DFT results

| formula | symmetry | functional | remark | energy of mixing from Sn2PtS6 and Sn2PtSe6 in the C2/m structure [meV/atom] |
|---|---|---|---|---|
| monoclinic Sn2PtSe4S2 | C2/m | vdW-DF-cx | doubtful: it includes the strain energy of another functional's geometry | 10.69 |